First-principles data

r2SCAN gives a substitutional nitrogen impurity (N_O) in low-density (5.24 g cm⁻³) amorphous InGaZnO4 (at an O site originally bonded to Zn at 1.99 Å, Zn at 2.00 Å, In at 2.05 Å, In at 2.16 Å) (remark: a learned potential made the glass; not checked against measurements, and a related check on crystals missed; one site in one model) a (+1/-1) level relative to the valence band maximum of 0.54 eV.
r2SCAN ΔSCF on r2SCAN+rVV10 geometries gives a Ti atom (bonded to 4 F, and to 3 O of the surface) of intact adsorbed TiF4 on amorphous Al2O3 with 7.2 OH groups/nm² (coverage 0.90 per nm²) (remark: not checked against measurements; one small patch, and a learned potential made the glass; the surface is metastable, as it has a lower form; partly dissociated, with a bond stretched by over 18%; a bond of the surface opens; less sure for a transition metal in a compound) an initial-state contribution to the Ti 2p3/2 core-level shift relative to Ti bonded to 4 F in gas-phase TiF4 of -1.10 eV.
rev-vdW-DF2 predicts that adsorbed Mo(HCl)(NH2)Cl3 on β-phase Mo2N(001) with a mixed Mo–N termination has a shortest molybdenum-molybdenum bond from adsorbate to surface of 2.85 angstrom, a shortest Cl–Mo bond length between adsorbate and surface of 2.47 angstrom, a shortest N–Mo bond length between adsorbate and surface of 2.13 angstrom, a longest Mo–Cl bond in the adsorbed species of 2.75 angstrom, a Cl–H bond distance in the adsorbate of 1.30 angstrom and a Mo–N bond distance in the adsorbate of 2.09 angstrom.
HSE06 (partly with r2SCAN force constants) + T-matrix and Boltzmann transport predicts that Y on Si's site in 3C-SiC (F-43m) (charge -1, no free-carrier scattering, 1e20 defects/cm³) (remark: the same calculation in r2SCAN missed its lab check on dopants that give free carriers; from a small supercell, whose images affect the defect strongly) has an average phonon-defect relaxation rate 1/τ at 2 THz, mass mismatch only of 0.37 ns⁻¹, an average phonon-defect relaxation rate 1/τ at 3 THz, mass mismatch only of 2.5 ns⁻¹, an average phonon-defect relaxation rate 1/τ at 4 THz, mass mismatch only of 13 ns⁻¹, an average phonon-defect relaxation rate 1/τ at 6 THz, mass mismatch only of 260 ns⁻¹, an average phonon-defect relaxation rate 1/τ at 8 THz, mass mismatch only of 100 ns⁻¹ and an average phonon-defect relaxation rate 1/τ at 12 THz, mass mismatch only of 55 ns⁻¹.
harmonic transition-state theory on optB88-vdW//rev-vdW-DF2 predicts that bond scission in SiH3N(CH3)2* yielding SiH2N(CH3)2* + H* on hexagonal MoSi2(10-11) terminated by Si atoms (remark: the same calculation in rev-vdW-DF2 missed its lab check on barriers) has a base-10 logarithm of the forward reaction rate constant in s⁻¹ at 200 °C of 4.9, a base-10 logarithm of the forward reaction rate constant in s⁻¹ at 300 °C of 6.0, a base-10 logarithm of the forward reaction rate constant in s⁻¹ at 400 °C of 6.7 and a log10 γ at 300 °C, γ = reaction probability per gas-surface collision of -5.4.
HSE06-D3(BJ)//r2SCAN+rVV10 predicts that the reaction Mn* + BCl3(g) → [1 B in Mn's place, with 1 Cl adsorbed]* + MnCl2(g) at a top Mn atom (originally bonded to 5 O) on bare (100) facet of MnO (1.35 nm² cell) (remark: not checked against measurements) has a ΔE_conv of -1.07 eV.
harmonic transition-state theory on r2SCAN+rVV10//rev-vdW-DF2 gives the elementary step BH2OH* + * → BHOH* + H* on W(110) (remark: the same calculation in rev-vdW-DF2 missed its lab check on barriers) a base-10 logarithm of the forward reaction rate constant in s⁻¹ at 200 °C of 10.9, a base-10 logarithm of the forward reaction rate constant in s⁻¹ at 300 °C of 11.4, a base-10 logarithm of the forward reaction rate constant in s⁻¹ at 400 °C of 11.8, a log10 of the site-normalized backward rate constant in s⁻¹ at unit coverages, 300 °C of 8.0 and a log10 γ at 300 °C, γ = reaction probability per gas-surface collision of 0.0.
PBEsol gives anatase TiO2 co-doped with 1 Sc on Ti and 1 F on O sites per 8 formula units (lowest arrangement found, stress-free, space group Cmm2, the ideal anatase cell's axes a ≤ b, single domain at 0 K and fixed strain) (remark: the same calculation in r2SCAN+rVV10 missed its lab check) an orientationally averaged static dielectric constant of 51.0, a static dielectric constant along a of 51.9, a static dielectric tensor component εbb of 76.3 and a static permittivity εc of 24.7.
ωB97M-V/SMD//B3LYP-D4 gives the second intermediate in the aqueous cleavage of the Si-N bond of Si(OH)3-NHCH3 (a cluster model of SiCN) by OH⁻ (3 further explicit waters, etchant at 1 mol/L, associative path; at this point: adduct) a Wiberg bond order (WBO) of the silicon–nitrogen bond to the leaving group of 0.37, a central Si atomic charge (IAO) of 1.84 e and an IAO charge on the leaving N of -0.61 e.
r2SCAN gives wurtzite GaN alloyed with Zn and Zr at 8.33% and 8.33% of the cation sites, respectively (stress-free, one quasi-random Ga40Zn4Zr4N48 cell, lowest unconstrained path found for polarization reversal in 48 formula units) (remark: not checked against measurements) a transition-state energy for polarization switching, relative to the initial polar state of 101.0 meV per formula unit.
optB88-vdW//rev-vdW-DF2 gives C2H5(ads) on CoAl(110) with Al/Co termination (remark: the same calculation in rev-vdW-DF2 missed its lab check) a formation energy relative to CH4(g) and H2(g) of 1.01 eV.
transition-state theory on HSE06-D3(BJ)//r2SCAN+rVV10 predicts that the reaction O-[C4H13NSi]* + MoO2Cl2 → O-MoOCl2(O[C4H13NSi])* at a full inhibitor layer of bis(dimethylamino)dimethylsilane (bound by SiMe2(NMe2)2 + 2 H* → SiC4H13N* + C2H7N; 2.0 per nm²), less one molecule per cell, on amorphous WO3 with 4.1 OH/nm² (model of the native oxide on W) (1.46 nm² cell, gas at 10 Pa) (remark: not checked against measurements; one patch of a glass that a learned potential made; the product can fall back, so it assumes a further step that takes 1 s; with estimated vibrations) has a log10 of the net turnover frequency in s⁻¹ at 250 °C, neglecting competing reactions of -12.3, a log10 of the net turnover frequency in s⁻¹ at 400 °C, neglecting competing reactions of -12.5 and a log10 of the net turnover frequency in s⁻¹ at 550 °C, neglecting competing reactions of -12.7.